BaAgSbO₄ in P-42c, no. 112
functional: PBEsol
average electron effective mass: 0.48 m_0

Li3GaN2 in Ia-3, -2% biaxial strain in the (110) plane
functional: r²SCAN
average electron effective mass: 0.37 m_0

Cd₃Zn₅S₆Te₂ in P3m1, no. 156, +0.8% biaxial strain in the (0001) plane
functional: Stillinger-Weber (force field)
ΔE vs. the undeformed cell: 1.645 meV/atom
avg. in-plane stress (+ = tension): 1.356 GPa

CoIn₂ in Fddd, no. 70, -0.75% uniaxial strain along [001]
functional: r²SCAN
ΔE vs. the undeformed cell: 0.507 meV/atom
uniaxial normal stress (compression negative): -1.141 GPa

CrCl₆ in P-31m, no. 162, on the lattice of MoCl6
functional: mTASK
largest atomic spin magnetic moment: 2.771 Bohr magnetons

Na4Y2ScInS8 in C2/m, +3% biaxial strain in the (100) plane
functional: PET-OMat-S+D3(BJ) (machine-learned potential)
ΔE vs. the undeformed cell: 12.57 meV/atom
avg. in-plane stress (+ = tension): 2.949 GPa

Ti₃NbAl₂ in P4/mmm, no. 123
functional: PET-OMat-S (machine-learned potential)
cell volume per atom: 16.8 Å^3/atom

La₃NdTe₄Cl₄ in Fmm2, no. 42
functional: PBEsol
unit-cell parameter a: 8.917 angstrom
unit cell dimension b: 8.930 angstrom
c lattice constant: 16.33 angstrom
volumetric mass density: 6.196 g/cc
average distance from each atom to its closest neighbor: 3.058 angstrom

Hf₂InP in P6₃/mmc, no. 194
functional: LDA
remark: doubtful: it includes the strain energy of another functional's geometry
formation energy from the elements: -0.83 eV atom⁻¹

MgCoAl₄O₈ in F-43m, no. 216
functional: revTPSS
magnetization M: 0.21 μ_B/atom

Zn₄S₂SeTe in Pm, no. 6, -1.6% biaxial strain in the (001) plane
functional: r²SCAN
average electron effective mass: 0.19 m_0

V₇Cr₆ in R-3m, no. 166, +1.5% biaxial strain in the (0001) plane
functional: r²SCAN
ΔE vs. the undeformed cell: 4.932 meV/atom
avg. in-plane stress (+ = tension): 4.546 GPa